First-principles data

compound	space group	method	result
monoclinic Tl₂Bi₂NpS₆	C2/m	r²SCAN+rVV10	net magnetic moment μ 0.27 μB/atom
tetragonal YPtSi₃	I4mm	r2SCAN meta-GGA	ε″ (interband, 0.5 eV) 66; ε″ (interband, 0.75 eV) 27; ε″ (interband, 1 eV) 21; ε″ (interband, 1.25 eV) 22; ε″ (interband, 1.5 eV) 27; ε″ (interband, 2 eV) 23